When a (11-20)-oriented KZnP surface (space group P63/mmc, no. 194) (4.0 Å thick) is calculated with DFT (LDA), the CBM depth below vacuum is 2.09 eV.
When a (100)-oriented MgTiO3 surface (space group P-1, no. 2) (5.0 Å thick) is calculated with DFT-HSE06, the CBM depth below vacuum is 1.57 eV.
When the (010) surface of InAl3AsSb3 (space group Cm) (8.7 Å film) is calculated with DFT-PBEsol, the CBM depth below vacuum is 4.16 eV.
We ran vdW-DF on a (010)-oriented wolframite NiWO4 surface (5.6 Å thick) (remark: not the ground state) and found that its CBM depth below vacuum is 6.58 eV.
We ran DFT (LDA) on a (100)-oriented LiVF6 surface (space group C2/m, no. 12) (11.3 Å thick) and found that its CBM depth below vacuum is 7.21 eV.
We ran WC on the (110) surface of HgZnSSe (space group P2221) (8.1 Å film) and found that its CBM depth below vacuum is 4.38 eV.
We ran DFT-HSE06 on the (010) surface of K3LaF6 (space group C2/m) (10.0 Å film) and found that its CBM depth below vacuum is 1.70 eV.
When a (100)-oriented Cs2ZnSnTe4 surface (space group I-42m, no. 121) (13.5 Å thick) is calculated with DFT (LDA), the CBM depth below vacuum is 4.18 eV.
We ran DFT-HSE06 on a (11-20) film of FrLuSe2 (about 8 Å thick (on the ordered crystal's own axes), with Cs for the outermost Fr) and found that its CBM depth below vacuum is 1.80 eV.
We ran DFT (LDA) on a (100)-oriented Tl3In2I5 surface (space group C2/m, no. 12) (14.0 Å thick) (remark: doubtful: the cells may differ in a second way, such as a distortion that only some of them made, so their differences needn't come from the stated change) and found that its CBM depth below vacuum is 3.68 eV.
When a (100)-oriented TaNb2O6 surface (space group P42/mnm, no. 136) (9.8 Å thick) is calculated with optB88-vdW, the CBM depth below vacuum is 4.80 eV.
When a (010)-oriented CdZn2STe2 surface (space group Imm2, no. 44) (12.8 Å thick) is calculated with DFT-r2SCAN, the CBM depth below vacuum is 3.89 eV.
When a (100)-oriented CaTl2I4 surface (space group C2/m, no. 12) (13.0 Å thick) is calculated with DFT-PBEsol (remark: doubtful: the cells may differ in a second way, such as a distortion that only some of them made, so their differences needn't come from the stated change), the CBM depth below vacuum is 3.18 eV.
We ran DFT (LDA) on a two-dimensional crystal of ZrTiSnS6 (remark: doubtful) and found that its CBM depth below vacuum is 6.17 eV.
When a (110)-oriented alpha-LiMgN surface (space group F-43m, no. 216) (5.3 Å thick) is calculated with DFT (LDA), the CBM depth below vacuum is 3.38 eV.
We ran DFT-r2SCAN on a (010)-oriented GeO2 surface (space group Cc, no. 9) (13.4 Å thick) (remark: doubtful: the cells may differ in a second way, such as a distortion that only some of them made, so their differences needn't come from the stated change) and found that its CBM depth below vacuum is 4.85 eV.